Computed values

With PBEsol+D3, we obtain for SrB2S4 (I4/m) a calculated lowest direct bandgap of 2.565 eV.

Calculations on IrAgCu2Al4 (P3m1, no. 156) (-1.6% uniaxial strain along [0001]) with MACE-MPA-0 (machine-learned potential) yield a strain energy per atom of 2.414 meV/atom and a uniaxial tensile stress (negative in compression) of -3.268 GPa.

With PET-OMat-S (machine-learned potential), we obtain for MnCo5 (Cmmm) a formation energy per atom of 0.05 eV per atom.

Measurements on unstrained NbPt (phase not stated) find a band gap of 0 eV (a metal, no gap). With hybrid DFT (HSE06), we obtain for NbPt (P4/nmm, no. 129) (on the lattice of NbCu) a calculated energy gap of 0.00 eV.